First-principles data

Within r2SCAN+SOC, the (110) surface of Ru-Cu-Al compound Ru<sub>4</sub>CuAl<sub>5</sub> (P4/m) (film 9.3 angstroms in thickness) (remark: doubtful: it includes the strain energy of another functional's geometry) is found to have a surface energy per unit area of 3.2 J/m^2.
The (11-20) surface of Ag2AuIn (P3m1) (6.0 Å film) was studied in PET-OMAD-S (machine-learned potential), where its surface energy per unit area equals 0.8 J/m^2.
The (11-20) surface of Mg-Zr-Rh compound MgZr<sub>3</sub>Rh<sub>4</sub> (R-3m) (film 6.8 angstroms in thickness) was studied in DFT-r2SCAN, where its surface energy per unit area equals 1.6 J/m^2.
The (110) surface of Mg-Zr-Zn compound MgZrZn<sub>2</sub> (Fm-3m) (film 16.1 angstroms in thickness) was studied in DFT-HSE06 (remark: doubtful: it includes the strain energy of another functional's geometry), where its surface energy per unit area equals 1.2 J/m^2.
The (110) surface of Mg-Pd-Au-Zn compound MgPdAuZn (F-43m) (film 11.1 angstroms in thickness) was studied in DFT-PBEsol, where its surface energy per unit area equals 1.1 J/m^2.
The (11-20) surface of GdPtP (gadolinium platinum phosphide) (P-6m2) (film 6.2 angstroms in thickness) was studied in SevenNet-l3i5 (machine-learned potential), where its surface energy per unit area equals 1.3 J/m^2.
Within DFT-PBEsol, the (10-10) surface of CaAuSb (calcium gold antimonide) (P6<sub>3</sub>mc) (film 4.0 angstroms in thickness) is found to have a surface energy per unit area of 0.8 J/m^2.
Within DFT-PBEsol, the (11-20) surface of Co-Ni-Cu compound CoNi<sub>3</sub>Cu<sub>4</sub> (R3m) (film 6.2 angstroms in thickness) is found to have a surface energy per unit area of 2.4 J/m^2.
Within DFT-PBEsol, wurtzite cadmium telluride(10-10) surface (film 4.0 angstroms in thickness) is found to have a surface energy per unit area of 0.2 J/m^2.
Within DFT-r2SCAN, the (001) surface of Y3Fe4Ga4 (I-43m) (3.6 Å film) (remark: doubtful: it includes the strain energy of another functional's geometry) is found to have a surface energy per unit area of 1.4 J/m^2.
Within TM, the (100) surface of Pd<sub>7</sub>GaAs<sub>2</sub> (palladium gallium arsenide) (I4/mmm) (film 7.9 angstroms in thickness) (remark: doubtful: it includes the strain energy of another functional's geometry) is found to have a surface energy per unit area of 1.4 J/m^2.
The (001) surface of alpha-cristobalite BeF2 (P41212) (5.0 Å film) was studied in DFT (LDA) (remark: doubtful: it includes the strain energy of another functional's geometry), where its surface energy per unit area equals 0.9 J/m^2.